DFT results

According to rMS-RPBEl, cubic perovskite BaNbO3 in Pm-3m, cubic (P = 10 GPa) has a near-Fermi-level density of states (DOS, window half-width ≈ 0.2 eV) of 0.233 states/eV per atom. At the PBEsol+D3 level, trigonal AgSb2 in P-3m1, trigonal shows a near-Fermi-level density of states (DOS, window half-width ≈ 0.2 eV) of 0.457 states/eV per atom. At the SCAN level, rhombohedral Pb2ZnSnTe4 in R-3m, rhombohedral shows a near-Fermi-level density of states (DOS, window half-width ≈ 0.2 eV) of 0.061 states/eV per atom. According to r2SCAN, orthorhombic Sr2CdAu in Amm2, orthorhombic has a near-Fermi-level density of states (DOS, window half-width ≈ 0.2 eV) of 0.683 states/eV per atom, a Fermi-surface average of vF of 4.329 10⁵ m/s, a direction-averaged Drude plasma frequency of 3.766 eV and a direction-averaged resistivity scaling figure of merit (ρ0λ) of 20.11 10⁻¹⁶ Ω m². At the optPBE-vdW level, tetragonal Ba4NiZn in P4/mmm, tetragonal shows a near-Fermi-level density of states (DOS, window half-width ≈ 0.2 eV) of 1.053 states/eV per atom. According to HSE06, monoclinic CaAg2P in Cm, monoclinic has a near-Fermi-level density of states (DOS, window half-width ≈ 0.2 eV) of 0.344 states/eV per atom and a Fermi-surface average of vF of 5.160 10⁵ m/s. At the LDA (VWN) level, Au5Sn in R32 (at 15 GPa) shows a near-Fermi-level density of states (DOS, window half-width ≈ 0.2 eV) of 0.256 states/eV per atom. At the PBEsol+SOC level, orthorhombic CoNiAgAl in Pmm2, orthorhombic shows a near-Fermi-level density of states (DOS, window half-width ≈ 0.2 eV) of 1.048 states/eV per atom, a largest atomic spin magnetic moment of 0.997 Bohr magnetons and a magnitude of the largest atomic orbital magnetic moment of 0.069 Bohr magnetons. At the AM05 level, orthorhombic LiCu3 in Pmm2, orthorhombic (same cell size and shape as PdCu3) shows a near-Fermi-level density of states (DOS, window half-width ≈ 0.2 eV) of 0.313 states/eV per atom. According to r2SCAN, tetragonal ordered NiAl0.5Ga0.5 in P4/mmm, tetragonal has a near-Fermi-level density of states (DOS, window half-width ≈ 0.2 eV) of 0.415 states/eV per atom and a Fermi-surface average of vF of 6.836 10⁵ m/s. According to HSE06, rhombohedral In2Ga2N3Sb in R3m, rhombohedral has a near-Fermi-level density of states (DOS, window half-width ≈ 0.2 eV) of 0.185 states/eV per atom. According to PBEsol, monoclinic Au4CuIn in C2/m, monoclinic has a near-Fermi-level density of states (DOS, window half-width ≈ 0.2 eV) of 0.306 states/eV per atom, a direction-averaged Drude plasma frequency of 8.082 eV and a direction-averaged resistivity scaling figure of merit (ρ0λ) of 8.939 10⁻¹⁶ Ω m². According to TM, triclinic Ta8MnMo in P-1, triclinic has a near-Fermi-level density of states (DOS, window half-width ≈ 0.2 eV) of 0.920 states/eV per atom. According to MS1, orthorhombic Al2B3As3Sb2 in Imm2, orthorhombic has a near-Fermi-level density of states (DOS, window half-width ≈ 0.2 eV) of 0.038 states/eV per atom. At the r2SCAN level, NaCl-type hafnium carbide (biaxial ε∥ = +3%, (111) plane) shows a near-Fermi-level density of states (DOS, window half-width ≈ 0.2 eV) of 0.130 states/eV per atom, a ΔE vs. the undeformed cell of 37.20 meV per atom and an average in-plane normal stress (+ tensile, − compressive) of 15.07 GPa. At the vdW-DF level, tetragonal AgAl7 in P4/mmm, tetragonal (remark: doubtful) shows a near-Fermi-level density of states (DOS, window half-width ≈ 0.2 eV) of 0.397 states/eV per atom.